DFT results

r²SCAN predicts that interstitial C solute at the asymmetric 52.2° Σ75 (3 -4 0)/(2 -11 10) boundary in fcc Cu (MLIP stability rank 64/70 (rank 1 most stable), solute coverage 1.04 atoms/nm²) (remark: not checked against measurements; may depend on the cell's size) has an energy change on moving the solute from its most stable site in bulk Cu to this site (negative if bound) of -0.27 eV.